DFT results

Calculations on a rhombohedral Ni2Se3(10-11) slab (space group R-3c, rhombohedral) (7.5-Å-thick slab) with r2SCAN+rVV10 yield a specific surface energy of 0.87 J/m2.

Calculations on a neutral palladium-site vacancy (V_Pd) (site 2 of 4) in tetragonal CaMg2Pd9 (space group P4/mmm, tetragonal) (relative to the pure elements, supercell of 24 atoms) with DFT-r2SCAN yield an E_form of 1.25 eV.

With DFT-r2SCAN, we obtain for the (0001) surface of Co (space group P6/mmm) (8.8 Å film) a DOS within ~0.2 eV of E_F of 0.781 states/eV per atom, a spin polarisation near the Fermi level of -67.83 %, a largest atomic spin magnetic moment of 2.026 μB and an orbital magnetic moment of the most magnetic element of 0.073 μB.

With HISS+SOC, we obtain for orthorhombic TaNbSi (space group Fmmm, orthorhombic) a calculated E_g of 0.00 eV.

With HISS, we obtain for a hexagonal Mn2Ge(10-10) slab (space group P6_3/mmc, hexagonal) (7.1-Å-thick slab) a calculated E_g of 0.00 eV.

With DFT-r2SCAN, we obtain for an orthorhombic SrPb4Se5(010) slab (space group Immm, orthorhombic) (12.2-Å-thick slab) a mean nearest-neighbor separation of 2.896 Å, a film thickness measured between the outermost atomic centers of 9.274 Å and a minimum interatomic distance of 2.846 Å.

With PBE0, we obtain for a neutral arsenic antisite on the aluminum site (As_Al) (site 2 of 2) in monoclinic Ga2Al3As5 (space group C2, monoclinic) (40-site supercell) (remark: doubtful) a calculated max. energy gap near E_F of 1.510 eV.

With DFT (LDA), we obtain for a neutral aluminum antisite on the gallium site (Al_Ga) (site 2 of 2) in triclinic Ga4Al3Sb7 (space group P1, triclinic) (relative to the pure elements, supercell of 28 atoms) (remark: doubtful: it includes the strain energy of another functional's geometry) an E_form of -0.05 eV.